The etch step (*Ge)(*GeH)(*Si)SiF + HF(g) → (*Ge)(*GeH)SiF2 + *SiH (HF breaking the Si-Si back bond) on hydrogen-passivated Si0.5Ge0.5(100)-2×1 surface with a single H bonded to every dimer atom (Si site with initial bond lengths Si–F 1.61 Å, Si–Si 2.36 Å, Si–Ge 2.40 and 2.46 Å, cleavage of the 2.36 Å bond, 1.22 nm² surface cell) was studied in transition-state theory on rev-vdW-DF2//r²SCAN+rVV10 (remark: r2SCAN+rVV10 missed its lab check on barriers; one random arrangement of the alloy), where its log10 reaction rate (s⁻¹ per free site, from gas, 1 Torr, 25 °C) equals -14.6, its log10 reaction rate (s⁻¹ per free site, from gas, 1 Torr, 250 °C) equals -7.0, its log10 reaction rate (s⁻¹ per free site, from gas, 1 Torr, 600 °C) equals -2.9, its log10 of the forward rate constant (s⁻¹) at 25 °C, starting from the adsorbed reactant equals -10.3, its log10 of the forward rate constant (s⁻¹) at 250 °C, starting from the adsorbed reactant equals -0.5 and its log10 of the forward rate constant (s⁻¹) at 600 °C, starting from the adsorbed reactant equals 4.7.
Within DFT-r2SCAN, an O atom (bonded to 3 In and 1 Ga; 2.96 Å from the defect) at an O vacancy holding two H (charge +2; as one H on metal and a hydroxyl; the missing O was bonded to 3 In and 1 Zn; nearest metals Zn at 1.8 Å, In at 2.1 Å, In at 2.4 Å, In at 2.4 Å and Ga at 3.8 Å) in amorphous In-Ga-Zn oxide (In:Ga:Zn = 2:1:1) (remark: such values missed their lab check; a learned potential made the glass) is found to have a C_Q(¹⁷O) of -2.32 MHz and a quadrupolar asymmetry parameter ηQ of 0.48.
Within PBEsol ΔSCF on r²SCAN+rVV10 geometries, a Cl atom (bonded to 3 Mo of the surface) of the adsorbed product of the step TaCl5 → TaCl4* + Cl* on Mo(110) (clean surface) (surface coverage 0.89 nm⁻²) (remark: not checked against measurements; the product may have lower forms) is found to have a chemical shift ΔEb of the Cl 2p3/2 photoelectron line against its mean position for the different Ta-bonded Cl atoms in TaCl5 vapour, on adding the substrate's work function before adsorption of -1.85 eV.
N on O's site in amorphous In2O3 (at an O site originally bonded to In at 2.06 Å, In at 2.08 Å, In at 2.19 Å, In at 2.24 Å, Fermi level at the conduction band minimum, against ½N2 and ½O2) was studied in DFT-r2SCAN (remark: a learned potential made the glass; not checked against measurements, and a related check on crystals missed; one site in one model), where its E^f (q = +1) equals 5.49 eV and its E^f (q = -1) equals 4.71 eV.